According to PBEsol ΔSCF on r²SCAN+rVV10 geometries, a Hf atom (bonded to O and 11 C, and to O of the surface) of intact adsorbed Hf(MeCp)2Me(OMe) on hydroxylated m-HfO$_{2}$($\bar{1}$11) slab with 2.3 singly coordinated and 2.3 bridge-bonded OH groups per nm² of surface (coverage 0.76 per nm²) (remark: not checked against measurements; less sure for a transition metal in a compound) has a core-level Hf 4f7/2 binding-energy shift (relative to Hf bonded to O and 11 C in gaseous Hf(MeCp)2Me(OMe)) of 0.18 eV.
According to HSE06 ΔSCF on r²SCAN+rVV10 geometries, a Hf atom (in C4H14HfN3; bonded to 3 N, and to 2 O of the surface) of the adsorbed product of the step O-Hf(C5H5)(NMe2)2* + NH3 → O-Hf(NH2)(NMe2)2* + CpH (earlier: HfCp(NMe2)3 binds at O-H and loses NMe2 as HNMe2) on SiO$_{2}$(101) (α-cristobalite, single SiOH: 4.9 nm⁻²) (coverage 0.61 per nm²) (remark: not checked against measurements; the product may have lower forms; less sure for a transition metal in a compound) has a Hf 4f7/2 binding energy shift with respect to Hf coordinated by 3 N and 5 C in gas-phase CpHf(NMe2)3 of 0.69 eV.
At the r²SCAN ΔSCF on r²SCAN+rVV10 geometries level, a Hf atom (in C6H19HfN4; bonded to 3 N, and to 2 N of the surface) of the adsorbed product of the step N-Hf(NEtMe)3* + N2H4 → N-Hf(NEtMe)2(NHNH2)* + HNEtMe (earlier: Hf(NEtMe)4 binds at N-H and loses NEtMe as HNEtMe) on NH$_{2}$/NH-terminated β-Si$_{3}$N$_{4}$(0001) with 6.0 NH$_{2}$ nm⁻² and 6.0 NH nm⁻² (coverage 0.67 per nm²) (remark: not checked against measurements; the product may have lower forms; less sure for a transition metal in a compound) shows a ΔBE(Hf 4f7/2) vs. Hf bonded to 4 N in Hf(NEtMe)4(g) of -0.96 eV, an initial-state part of the Hf 4f7/2 shift (relative to Hf bonded to 4 N in gaseous Hf(NEtMe)4) of -0.16 eV and a final-state (screening) part of the Hf 4f7/2 shift (relative to Hf bonded to 4 N in gaseous Hf(NEtMe)4) of -0.80 eV.